First-principles data

1. unsupported (001) nanosheet comprising 6 cationic layers of orthorhombic Pca21-HfO2, polar axis c, with 2 HCl taken up on each face per 26 Å² cell, faces named by its polarization as cut: r2SCAN+rVV10 (remark: not checked against measurements; the film left that phase as it relaxed, and what it became depends on the search) surface excess energy per unit area relative to the parent crystal and gaseous HCl at 0 K, averaged over both sides -0.071 J/m², relative energy ΔE taking the bulk m-phase (P21/c) and isolated HCl at 0 K as zero 25.5 meV per cation
2. freestanding Hf0.5Zr0.5O2 membrane with (001) faces and 2 cation layers, derived from the centrosymmetric Pbcn polymorph, indexed on a 5.0 × 5.7 × 5.2 Å cell, Hf and Zr in alternate planes, bare: r2SCAN on r2SCAN+rVV10 geometries (remark: not checked against measurements; the film left that phase as it relaxed, and what it became depends on the search) surface excess energy per unit area relative to the parent crystal, averaged over both sides 1.377 J/m², excess energy over the monoclinic bulk crystal (space group P21/c) 1318.4 meV per cation, absolute electrostatic potential energy difference between the vacuum regions on either side of the slab 0.00 eV
3. unsupported (011) nanosheet comprising 8 cationic layers of orthorhombic Pca21-ZrO2, polar axis c, with 1 × (3 O replaced by 2 N) on each face per 38 Å² cell: PBEsol on r2SCAN+rVV10 geometries (remark: not checked against measurements; includes the effect of the field from its faces' net charge; it may have no barrier to the lower form; only metastable) slab excess energy over the bulk crystal and isolated NH3 and H2O at 0 K, divided by the combined area of both faces 3.195 J/m², E − E_ref (ref.: bulk monoclinic P21/c with isolated NH3 and H2O at 0 K) 995.5 meV per cation